Computed values

Compound & Space group & System & Functional & Remark & Result \\
\hline
CsRbCa2Bi2 & P4mm & - & RS-DDH & - & calculated widest gap near the Fermi level 1.789 eV; calculated gap between filled and empty levels 1.789 eV \\
Sr$_3$Zn$_3$Ga & P-1, no. 2 & substitutional mercury impurity at the zinc site (Hg$_{Zn}$) (next to 2 Zn), substituted fraction x = 1/12 & PET-MAD-S 1.6 (machine-learned potential) & - & substitution energy -0.57 eV \\
Ti$_5$ZnGa$_2$ & C2/m, no. 12 & substitutional gold impurity at the zinc site (Au$_{Zn}$), substituted fraction x = 1/4 & r2SCAN & - & density of states within about 0.4 eV of the Fermi level 0.919 states/eV per atom \\
SnSiGe$_2$ & P3m1, no. 156 & neutral germanium monovacancy (V$_{Ge}$) (next to 3 Ge and 1 Sn), 32 atoms per supercell & PBEsol & - & density of states within about 0.4 eV of the Fermi level 0.218 states/eV per atom \\
Ba$_3$ScIr$_2$O$_9$ & P-3m1, no. 164 & substitutional potassium impurity at the barium site (K$_{Ba}$) (site 1 of 2), substituted fraction x = 1/6 & PBEsol & - & density of states within about 0.4 eV of the Fermi level 0.596 states/eV per atom; net spin moment of the cell 0.003 μB; largest spin moment on one atom 0.001 μB \\
ZrAu2Al & Fm-3m & (110) surface, 7.0 Å film & PBEsol & - & surface energy 1.47 J/m2 \\
Sc$_4$In$_2$AlN$_7$ & C2/m, no. 12 & - & TASK & - & calculated widest gap near the Fermi level 1.815 eV; calculated gap between filled and empty levels 1.815 eV \\
HfZr$_5$N$_6$ & P-62m, no. 189 & - & r2SCAN & - & volume 13.2 Å³/atom \\
AuBe5-type UNi$_5$ & - & neutral uranium-on-nickel antisite defect (U$_{Ni}$) (6-fold site), 24 atoms per supercell & r2SCAN-L & - & calculated gap between filled and empty levels 0.000 eV \\
MgV$_4$AlC$_2$ & P-6m2, no. 187 & substitutional lead impurity at the aluminum site (Pb$_{Al}$), substituted fraction x = 1/4 & PBEsol & - & substitution energy 1.38 eV \\
MgHg$_2$ZnS$_4$ & P3m1, no. 156 & substitutional lithium impurity at the mercury site (Li$_{Hg}$) (site 2 of 2), substituted fraction x = 1/8 & HSE06 & - & calculated widest gap near the Fermi level 1.726 eV; calculated gap between filled and empty levels 0.000 eV \\
Zr$_2$TiSi$_2$ & P4/mbm, no. 127 & (100) surface plane, 3.4 Å thick film & LDA & - & work function 3.86 eV \\
SrRhO$_6$At & P312, no. 149 & neutral strontium self-interstitial (Sr$_{i}$), 27 atoms per supercell & r2SCAN & - & largest shift of a host atom 0.402 Å \\
Na$_2$PdZnO$_4$ & P2/m, no. 10 & - & PBEsol & doubtful: the gap is so narrow that the bands may be inverted & hole mass (harmonic mean over directions) 1.406 m_e \\
Au$_{10}$Zn$_2$Bi & P-1, no. 2 & neutral carbon interstitial (C$_{i}$), 26 atoms per supercell & PBEsol & - & largest shift of a host atom 0.305 Å \\
Ba$_3$CaRh$_2$O$_9$ & P-3m1, no. 164 & substitutional nickel impurity at the rhodium site (Ni$_{Rh}$), substituted fraction x = 1/4 & PBEsol & - & lattice constant a 5.721 Å; lattice constant c 7.088 Å; mean distance from the doped site to its 6 nearest neighbours 1.912 Å; change in volume per atom -1.522 % \\
Cs$_2$TaBr$_6$ & P-3m1, no. 164 & - & r2SCAN & - & volume 35.2 Å³/atom \\
MnIr$_3$ & Pm-3m, no. 221 & (111) surface plane, 6.5 Å thick film & r2SCAN & - & mean distance to the nearest neighbour 2.654 Å; distance between the film's outermost nuclei 4.577 Å; shortest distance between two atoms 2.641 Å \\
Y$_2$CoAl & P4/mmm, no. 123 & - & r2SCAN & - & lattice constant a 3.480 Å; lattice constant c 7.192 Å; density 5.026 g/cm³; mean distance to the nearest neighbour 3.006 Å; shortest distance between two atoms 2.961 Å \\
MgCoB & P4/nmm & (101) surface, 11.9 Å film & r2SCAN & - & mean distance to the nearest neighbour 2.164 Å; distance between the film's outermost nuclei 11.15 Å; shortest distance between two atoms 1.895 Å \\
Ni$_8$Te & I4/mmm, no. 139 & (001) surface plane, 7.2 Å thick film & PBEsol & - & net moment 0.37 μB/atom \\
Ba5Bi2O2 & C2/m & (110) surface, 10.3 Å film & HSE06 & - & ionization energy 3.46 eV \\
Zr$_5$Pb$_3$ & P6$_3$/mcm, no. 193 & - & WC & - & density of states within about 0.4 eV of the Fermi level 0.736 states/eV per atom \\
PtAuAg$_{10}$ & Cm, no. 8 & - & PBEsol & - & mean distance from Au to its 12 nearest neighbours 2.860 Å; mean distance from Pt to its 12 nearest neighbours 2.852 Å \\
Cu$_8$Ge & I4/mmm, no. 139 & (110) surface plane, 10.7 Å thick film & r2SCAN & - & density of states within about 0.2 eV of the Fermi level 0.315 states/eV per atom \\
quaternary Heusler CrFeCoGe & - & - & PBEsol & - & density of states within about 0.2 eV of the Fermi level 0.731 states/eV per atom; mean Fermi velocity 1.406 10⁵ m/s; spin polarisation near the Fermi level 98.45 %; shear modulus (Hill average) 65.87 GPa; Young's modulus (Hill average) 181.1 GPa; elastic constant C11 267.7 GPa \\
ScIn2Ga2N5 & R3m & Si substituting for Ga (site 1 of 2), 1 in 6 & r2SCAN & - & lattice constant a 3.367 Å; lattice constant c 41.55 Å; mean distance from the doped site to its 4 nearest neighbours 1.816 Å; change in volume per atom -0.518 % \\
Ca$_2$MgPt$_7$P$_3$ & I-4m2, no. 119 & neutral calcium monovacancy (V$_{Ca}$), relative to the pure elements, supercell of 26 atoms & PET-OMAD-S (machine-learned potential) & - & defect formation energy 3.71 eV \\
Cu$_2$InAlS$_4$ & I-42m, no. 121 & (100) surface plane, 8.1 Å thick film & r2SCAN & - & surface energy 0.96 J/m2 \\
Ir$_3$Zn & I4/mmm, no. 139 & (100) surface plane, 5.7 Å thick film & PBEsol & - & density of states within about 0.2 eV of the Fermi level 1.091 states/eV per atom \\
Cs$_2$NiBrCl$_5$ & I4mm, no. 107 & - & LAK & - & energy of formation -1.50 eV/atom \\
Hf$_4$Nb$_2$C$_3$N$_3$ & P2/m, no. 10 & neutral niobium monovacancy (V$_{Nb}$) (next to 4 C and 2 N), 24 atoms per supercell & r2SCAN & - & density of states within about 0.4 eV of the Fermi level 0.201 states/eV per atom \\